DFT results

The (101) facet of double perovskite CrMn2O6Sb (terminated by O over O and O) was studied in r²SCAN+U, where its height of occupied surface states above the valence-band maximum (VBM) equals 0.52 eV, its energy of the lowest unoccupied surface state below the CBM equals 0.70 eV and its half the trace of the surface stress tensor (tensile positive) equals -0.6 N/m.
Within DFT-r2SCAN, S3Sc4Se in Cmmm, orthorhombic is found to have a calculated bandgap energy of 0.00 eV.
Within r²SCAN+U, the random-alloy phase of Ca0.6Sr0.4Ni4O8 in R-3m, rhombohedral is found to have a mean absolute spin magnetic moment within Ni atomic spheres of 0.43 μB.
The (001) surface of Cu2V2O7 in P-1 (ending in Cu over O, from the bulk band edges) was studied in DFT-HSE06, where its E_vac − E_VBM equals 7.78 eV.
Within r²SCAN with HSE06 band edges, a N_O center in Bi2BrO4Tb in P4/mmm, tetragonal is found to have a N_unpaired (q = +3) of 2, a N_unpaired (q = +2) of 1, a N_unpaired (q = +1) of 0.00, a N_unpaired (q = 0) of 1 and a N_unpaired (q = -1) of 0.00.
Within r²SCAN+rVV10, the (010) facet of C15H16AgN3O3S in P-1, triclinic (terminated by H (out of 3 H) over H, a half-occupied layer of C, C, 2 H, H, C, 2 H (out of 3 H) and C) is found to have a half the trace of the surface stress tensor (tensile positive) of 0.0 N/m.
Within r²SCAN with HSE06 band edges, Zn vacancy in CdZn4Se5 in I-4m2 (site 4e at 0 0 0.39) (remark: further charges may be stable) is found to have a N_unpaired (q = +2) of 0.00, a N_unpaired (q = -1) of 1 and a N_unpaired (q = -2) of 0.00.
Within DFT-HSE06, the (010) facet of HfMgO6Y2 in P21/c, monoclinic (terminated by a half-occupied layer of O over a half-occupied layer of O and YO, from the bulk band edges) is found to have an E_vac − E_VBM of 8.10 eV.
Si on In's site next to a vacancy of In in bixbyite In2O3 in Ia-3 was studied in DFT-HSE06 (remark: the host may rearrange around Si_In–v_In(+1)), where its E_bind (Si_In• + Vac_In× -> (Si_In-Vac_In)•, > 0 is attractive) equals 1.25 eV.
The (100) facet of GeNi5 in C2/m, monoclinic (terminated by NiGe over 2 Ni and, on the other side, terminated by 2 Ni over 2 Ni) was studied in DFT-r2SCAN, where its mean E_surf equals 2.11 J/m^2 and its mean direction-averaged surface stress (tensile positive) equals 2.2 N/m.
Within r²SCAN with HSE06 band edges, a F_O center in CaO6Sc2Ti in R3, rhombohedral (Wyckoff site 9b, x = 0.08, y = 0.71, z = 0.28, growth conditions minimizing the defect formation energy) (remark: further charges may be stable) is found to have an E_f(q = +1, EF = E_VBM) of -3.64 eV and an E_f(q = 0, EF = E_VBM) of 0.44 eV.
Within DFT-r2SCAN, the (111) facet of half-Heusler NiSbY (terminated by Sb over Ni, from the bulk band edges) is found to have a conduction band minimum below the vacuum level of 4.68 eV.
Within r²SCAN on a learned potential's paths, selenium vacancy hopping in Hf9SeW4 in P63/mmc, hexagonal (path: the easiest) is found to have an E_mig of 4.23 eV.
A Li_Cd center in Cd2H2O6S in C2/c, monoclinic was studied in r²SCAN with HSE06 band edges (remark: further charges may be stable), where its transition level ε(0/−1) measured from the VBM equals 1.61 eV and its transition level ε(0/−1) measured down from the CBM equals 2.96 eV.
Within DFT-r2SCAN, a dilute Pd dopant in beta1-trinickel silicide (remark: it replaces Ni; with a chemical potential of -0.16 eV for the replaced atom) is found to have a heat of solution with respect to the pure elemental solute of 0.36 eV.
Within r²SCAN+U, the random-alloy phase of V0.5Ti1.5O3 in C2/c, monoclinic (remark: The cell didn't keep the structure that is given, since the atoms of one kind of site moved 0.10 Å together, so its values are those of a distorted form) is found to have a ΔEf of -3.01 eV/atom.